Simulation summary

r²SCAN+rVV10 predicts that BaSr2Ge3S9 (space group P-1) has a modulus of elasticity in shear of 18.3 GPa, a Young modulus of 45.3 GPa, a transverse contraction ratio of 0.23, a density ρ of 3.52 g/cm^3, an inverse volume compressibility of 26.4 GPa and an elastic anisotropy index Aᵁ of 0.75.
DFT-r2SCAN gives Co2FePt (space group I4/mmm) an average imaginary part of the interband relative permittivity (800–2500 nm) of 38.